Mo3 Ta3 W2 [Pmmm, No. 47], biaxial ε∥ = -1%, (001) plane by r2SCAN meta-GGA => reflectance R at λ = 589 nm 54.47 %, real part of the complex refractive index at 589 nm 3.129, 589 nm extinction coefficient 3.231, real part of the complex refractive index at 193 nm 1.476, 193 nm extinction coefficient 3.500
I1 O6 Pb1 Sc1 [P312, No. 149] by DFT (PBEsol) => reflectance R at λ = 589 nm 18.89 %, real part of the complex refractive index at 589 nm 2.415, real part of the complex refractive index at 193 nm 2.303, 193 nm extinction coefficient 1.208
Ag1 Cd2 Pt3 [P4/mmm, No. 123], lattice fixed to that of Pt3AgZn2 by DFT (PBEsol) => reflectance R at λ = 589 nm 58.08 %, real part of the complex refractive index at 589 nm 2.470, 589 nm extinction coefficient 3.396, real part of the complex refractive index at 193 nm 1.589, 193 nm extinction coefficient 1.565
Cu1 Mo1 Ru4 [I422, No. 97], lattice fixed to that of MoCo4Cu by DFT (PBEsol) => reflectance R at λ = 589 nm 65.33 %, real part of the complex refractive index at 589 nm 4.374, 589 nm extinction coefficient 4.646, real part of the complex refractive index at 193 nm 1.289, 193 nm extinction coefficient 3.057
germanium selenide (GeSe) [I4/mmm, No. 139] by DFT-LDA => reflectance R at λ = 589 nm 67.68 %, real part of the complex refractive index at 589 nm 3.971, 589 nm extinction coefficient 4.944, real part of the complex refractive index at 193 nm 1.270, 193 nm extinction coefficient 1.153 [measured: GeSe (Pnma): refractive index = 4.25 (at 589 nm)]
rutile lead dioxide, (001) in-plane biaxial strain of +3%, no out-of-plane cell relaxation by DFT (PBEsol) => reflectance R at λ = 589 nm 22.89 %, real part of the complex refractive index at 589 nm 2.579, 589 nm extinction coefficient 0.754, real part of the complex refractive index at 193 nm 2.075, 193 nm extinction coefficient 0.968 [measured: unstrained PbO2 (P42/mnm): refractive index = 2.3 (at 589 nm)]
Ge1 Na2 Sn1 Zn2 [P-6m2, No. 187] by DFT (PBEsol) => reflectance R at λ = 589 nm 48.27 %, real part of the complex refractive index at 589 nm 3.824, 589 nm extinction coefficient 2.509, real part of the complex refractive index at 193 nm 0.502, 193 nm extinction coefficient 1.841
indium (In) [Pa-3, No. 205] by r2SCAN meta-GGA => reflectance R at λ = 589 nm 91.28 %, real part of the complex refractive index at 589 nm 0.900, 589 nm extinction coefficient 6.136, real part of the complex refractive index at 193 nm 0.153, 193 nm extinction coefficient 1.781 [measured: In (I4/mmm): refractive index = 1.76 (at 1000 nm)]
Ge1 Hg1 Sr2 [Pm-3m, No. 221] by revTPSS (remark: doubtful) => reflectance R at λ = 589 nm 54.21 %, real part of the complex refractive index at 589 nm 1.821, 589 nm extinction coefficient 2.820, 193 nm extinction coefficient 1.489
Br6 Cd1 Cs2 Pd1 [I4/mmm, No. 139] by LAK => reflectance R at λ = 589 nm 18.01 %, real part of the complex refractive index at 589 nm 2.456, 589 nm extinction coefficient 0.195, real part of the complex refractive index at 193 nm 2.206, 193 nm extinction coefficient 0.463
Al3 Cu1 Ru1 [I4mm, No. 107], [110], [001] shear strain component = +4.5% by r2SCAN meta-GGA => reflectance R at λ = 589 nm 47.95 %, real part of the complex refractive index at 589 nm 3.159, 589 nm extinction coefficient 2.642, real part of the complex refractive index at 193 nm 1.574, 193 nm extinction coefficient 2.529
As1 Pb1 Pd5 [P4/mmm, No. 123], biaxial ε∥ = -1.6%, (001) plane by r2SCAN meta-GGA => reflectance R at λ = 589 nm 64.64 %, real part of the complex refractive index at 589 nm 2.873, 589 nm extinction coefficient 4.184, real part of the complex refractive index at 193 nm 1.515, 193 nm extinction coefficient 1.752
HfZr3O8 [I-42m], +1.5% biaxial strain in the (100) plane by HSE06+BSE => reflectance R at λ = 589 nm 15.58 %, real part of the complex refractive index at 589 nm 2.304
Ti2OF5 [Imm2] by DFT (PBEsol) => reflectance R at λ = 589 nm 2.127 %, real part of the complex refractive index at 589 nm 1.266, 589 nm extinction coefficient 0.198, real part of the complex refractive index at 193 nm 1.829
Al4 As3 Bi3 Ga2 [P3m1, No. 156] by r2SCAN+D3(BJ) => reflectance R at λ = 589 nm 38.83 %, real part of the complex refractive index at 589 nm 4.106, 589 nm extinction coefficient 0.883, real part of the complex refractive index at 193 nm 1.029, 193 nm extinction coefficient 2.450
dimolybdenum carbide (Mo2C) [Pnma, No. 62] by DFT (PBEsol) => reflectance R at λ = 589 nm 52.23 %, real part of the complex refractive index at 589 nm 3.617, real part of the complex refractive index at 193 nm 1.812
Hg5Al2 [I4/mmm], at 2.5 GPa by rSCAN => reflectance R at λ = 589 nm 87.31 %, real part of the complex refractive index at 589 nm 1.378, 589 nm extinction coefficient 6.146, real part of the complex refractive index at 193 nm 0.290, 193 nm extinction coefficient 1.458
Al3 Ga3 N4 P2 [P3m1, No. 156] by r2SCAN meta-GGA => reflectance R at λ = 589 nm 20.31 %, real part of the complex refractive index at 589 nm 2.640, 589 nm extinction coefficient 0.029, real part of the complex refractive index at 193 nm 2.453, 193 nm extinction coefficient 2.020
B2 NiTi by r2SCAN meta-GGA => reflectance R at λ = 589 nm 32.96 %, 589 nm extinction coefficient 1.234, real part of the complex refractive index at 193 nm 0.708
O8 Sn1 Ta3 [P2, No. 3], lattice fixed to that of V3SnO8 by DFT (PBEsol) => reflectance R at λ = 589 nm 31.08 %, real part of the complex refractive index at 589 nm 2.063, 589 nm extinction coefficient 1.610, real part of the complex refractive index at 193 nm 2.350, 193 nm extinction coefficient 1.160
S2 Sn1 Te2 Ti1 [P-3m1, No. 164] by r2SCAN+rVV10 => reflectance R at λ = 589 nm 40.99 %, real part of the complex refractive index at 589 nm 3.785, 589 nm extinction coefficient 1.661, real part of the complex refractive index at 193 nm 1.443, 193 nm extinction coefficient 2.157
FePdSb [P4/nmm] by revTPSS => reflectance R at λ = 589 nm 52.75 %, real part of the complex refractive index at 589 nm 2.725, 589 nm extinction coefficient 3.032, real part of the complex refractive index at 193 nm 1.325, 193 nm extinction coefficient 2.143
Hf1 Nb1 Pb2 Se6 [P4/mmm, No. 123] by r2SCAN meta-GGA => reflectance R at λ = 589 nm 44.87 %, real part of the complex refractive index at 589 nm 3.171, 589 nm extinction coefficient 2.368, real part of the complex refractive index at 193 nm 1.143, 193 nm extinction coefficient 1.395
Ti3Fe4Ga [P4/mmm] by SCAN => reflectance R at λ = 589 nm 55.39 %, real part of the complex refractive index at 589 nm 5.107, 589 nm extinction coefficient 2.914, real part of the complex refractive index at 193 nm 1.067, 193 nm extinction coefficient 2.471
Al2 C2 Cr1 Mo3 [P3m1, No. 156] by r2SCAN meta-GGA (remark: doubtful: two programs disagree under PBEsol) => reflectance R at λ = 589 nm 40.84 %, 589 nm extinction coefficient 2.093
Al1 Ni6 Ti1 [Pmm2, No. 25] by r2SCAN meta-GGA => reflectance R at λ = 589 nm 59.95 %, real part of the complex refractive index at 589 nm 3.405, 589 nm extinction coefficient 3.822, real part of the complex refractive index at 193 nm 1.330, 193 nm extinction coefficient 1.860
Al5 Mn4 Ni1 [P4/mmm, No. 123] by DFT (PBEsol) => reflectance R at λ = 589 nm 50.08 %, real part of the complex refractive index at 589 nm 2.437, 589 nm extinction coefficient 2.777, real part of the complex refractive index at 193 nm 2.022, 193 nm extinction coefficient 2.500
Ge5 Se5 Sn1 Te1 [P2/m, No. 10], under 1 GPa by r2SCAN meta-GGA => reflectance R at λ = 589 nm 74.23 %, real part of the complex refractive index at 589 nm 4.439, 589 nm extinction coefficient 6.271, real part of the complex refractive index at 193 nm 0.955, 193 nm extinction coefficient 1.341
pentatitanium trisilicide (Ti5Si3) [P63/mcm, No. 193] by DFT-LDA => reflectance R at λ = 589 nm 55.29 %, real part of the complex refractive index at 589 nm 2.960, 589 nm extinction coefficient 3.286, real part of the complex refractive index at 193 nm 2.086, 193 nm extinction coefficient 2.545
Ba2 Hf1 Nb1 Se6 [P4/mmm, No. 123] by DFT (PBEsol) => reflectance R at λ = 589 nm 37.10 %, real part of the complex refractive index at 589 nm 2.306, 589 nm extinction coefficient 1.933, real part of the complex refractive index at 193 nm 1.632, 193 nm extinction coefficient 1.455
V1 W2 [P21/m, No. 11] by r2SCAN meta-GGA (remark: doubtful: two programs disagree under PBEsol) => reflectance R at λ = 589 nm 56.37 %, real part of the complex refractive index at 589 nm 3.420, 589 nm extinction coefficient 3.438, 193 nm extinction coefficient 3.170
rhombohedral LaCuO3, uniaxial strain ∥ [0001]: -3% by r2SCAN meta-GGA => reflectance R at λ = 589 nm 41.55 %, real part of the complex refractive index at 589 nm 1.295, 589 nm extinction coefficient 1.897, real part of the complex refractive index at 193 nm 2.122, 193 nm extinction coefficient 1.001